Computed values

Calculations on a neutral vacant Ca site (Vac_Ca) in CaYAuAg (F-43m) (32-atom supercell) with BLYP yield a density of states within about 0.4 eV of the Fermi level of 0.718 states/eV per atom.
With r2SCAN-L, we obtain for TaRh (P4/nmm) a volume of 16.3 Å³ per atom.
Calculations on the (100) facet of Y2Cr2CSi2 (C2/m) (8.5 Å thick) with DFT-HSE06 yield a density of states within about 0.2 eV of the Fermi level of 0.345 states/eV per atom, a spin polarisation near the Fermi level of 10.89 % and a largest spin moment on one atom of 3.248 μB.
Calculations on substitutional Ni on the Au site (Ni_Au) (8-fold site) in Ca2Au3Zn4Sn (C222) (1 out of 9) with DFT-r2SCAN yield a density of states within about 0.4 eV of the Fermi level of 0.395 states/eV per atom.
Calculations on the (101) facet of Mg5Pt3 (I4/mcm) (7.0 Å thick) with HISS yield a theoretical band gap of 0.00 eV.
With DFT-PBEsol, we obtain for ZnHfN2 (R-3m) a static dielectric constant of 29.9.
With DFT-r2SCAN, we obtain for the (100) facet of ZrTiGe2O8 (Cmm2) (9.6 Å thick) an electron affinity of 6.09 eV.
Calculations on substitutional P on the S site (P_S) (site 3 of 4) in ZrVS4 (Pc) (1 out of 16) with DFT-PBEsol yield a density of states within about 0.4 eV of the Fermi level of 0.349 states/eV per atom, a spin polarisation near the Fermi level of 59.69 %, a net spin moment of the cell of 3.027 μB and a largest spin moment on one atom of 0.997 μB.